First-principles data

Compound & Space group & Case & Method & Remark & Result \\
\hline
a C vacancy near the interface of nitrided SiO2 on the polar faces of 4H-SiC & - & 0.8 Å into the 4H-SiC from interface 2, the C face, (000-1), of 4H-SiC against nitrided SiO2, at a site bonded to 1 O + 3 Si & HISS & one site in one model; the same calculation in HSE06 missed its lab check & U_eff = E(q+1) + E(q−1) − 2E(q) at q = 0 2.72 eV; U_eff = E(q+1) + E(q−1) − 2E(q) at q = -1 0.16 eV \\
an antiparallel bilayer of GaSe-type AlS on HfS2 in AbC CbbC stacking & - & sites lettered from the bottom, anions in capitals, strained to a common lattice & HSE06-D3(BJ) on r²SCAN+rVV10 geometries & not checked against measurements & dipole potential step (upper vacuum relative to lower vacuum) 79.6 mV \\
N4Si3 & P63/m, #176 & cleavage fracture on (11-21) planes, β-Si3N4-type structure, cleaved across a 0.52 Å interplanar gap, Si-terminated on both faces & r²SCAN & on a k-mesh that may miss the band edges & calculated bandgap after rigid cleavage with the two halves far apart 0.18 eV \\
protolysis of Al(CH3CH(CH3)O)(CH3)2 by CH3OH in the gas phase, giving Al(CH3O)(CH3)2 and CH3CH(CH3)OH & - & - & CCSD(T)//ωB97X-D3(BJ) & - & enthalpy of reaction at 298 K 1.6 kJ mol⁻¹ \\
amorphous In-Ga-Zn oxide (In:Ga:Zn = 2:1:2) & - & Zn atom (bonded to 4 O at 1.96 to 2.10 Å), defect-free, quenched sample 5 & LAK on r²SCAN geometries & such values missed their lab check; a learned potential made the glass & ⁶⁷Zn quadrupole coupling constant (C_Q) -20.8 MHz \\
reaction HF* → F* + H* on Si-terminated PtSi(011) (axes b < a < c) precovered with 5.7 F per nm² & - & supercell area of 1.58 nm² & harmonic transition-state theory on r²SCAN+rVV10//rev-vdW-DF2 & the same calculation in rev-vdW-DF2 missed its lab check on clean surfaces' barriers; the surface itself rearranges; the layer rearranges into a lower form than its reference; counts from the reactant's rearranged layer; the top may be too high, as its layer is in a higher form than the reactant's & log10 of the rate constant of the forward reaction in s⁻¹ at 200 °C -0.4; log10 of the rate constant of the forward reaction in s⁻¹ at 300 °C 1.7; log10 of the rate constant of the forward reaction in s⁻¹ at 400 °C 3.2 \\
Mo at the coincidence interface of Ir(111) with N-terminated wurtzite AlN(000-1) & - & most stable interstitial site, one solute atom per 0.77 nm², matched at 4:3 surface cells, rotated by 30°, AlN strained by 1% and 1% & r²SCAN & not checked against measurements; an idealized interface, with no sites tried inside the AlN & E_seg vs. substitutional solute in bulk Ir (E_seg < 0: segregation favored) 0.16 eV \\
a free-standing (111) film of 5 cation layers cut from non-polar orthorhombic (Pbcn) Hf0.5Zr0.5O2 & - & indexed on a 4.9 × 5.7 × 5.2 Å cell, Hf and Zr in alternate planes, with 1 HF taken up on each face per 48 Å² cell & PBEsol on r²SCAN+rVV10 geometries & not checked against measurements & ΔE_bulk of the parent phase relative to the m-phase (P21/c) 146.2 meV per cation \\
Bi3SbTe6 & R-3m, #166 & As dopant on a Te site, ordered alloy, 6c site coordinated by 3 Bi (mean distance 3.07 Å), elemental reservoirs & r²SCAN+rVV10 with HSE06 band edges & not checked against measurements & formation energy ΔEf with the Fermi level at the center of the bandgap 0.70 eV; thermodynamically stable charge state at EF = E_VBM + Eg/2 -1 e \\
a bilayer of ZrSSe (Se-Zr-S from the bottom) on ZrS2 midway between AbC AbC and AbC BcA stacking & - & sites lettered from the bottom, anions in capitals, strained to a common lattice & LDA & not checked against measurements & relative stacking energy (AbC AbC taken as zero) 37.88 meV per unit cell; van der Waals gap (distance between facing atomic planes) 2.971 angstrom; dipole potential step (upper vacuum relative to lower vacuum) 88.5 mV \\
amorphous 3:2:1 indium-gallium-zinc oxide & - & Ga atom (bonded to 4 O at 1.82 to 1.89 Å) (the lower in coupling of 2 such), quenched sample no. 5, free of defects & r²SCAN with semicore states & such values missed their lab check; a learned potential made the glass & C_Q (e²qQ/h) of ⁷¹Ga -22.3 MHz \\
Sc-doped Σ7 (321)[-111] symmetric tilt grain boundary in bcc Mo & - & 0.93 nm² per solute atom & PBEsol & only its sign in r2SCAN was checked against measurements & ΔW_sep per solute atom (Rice-Wang), as-cleaved solute site, negative for embrittlement -0.31 eV \\